Computed values

## [As(C₃H₃O₄)(OH)₂] (solvent: water), trigonal pyramidal, singlet, ligand bound by 1 carboxyl O, protonated at carboxyl O; ligand, in any protonation state: malonate
ωB97M-V/SMD//B3LYP-D4 with no outer waters results
WBI(As–O_carboxyl): 0.56
min. As–O(hydroxo) Wiberg bond order (WBO): 0.84
maximum As–OH Wiberg bond index: 0.87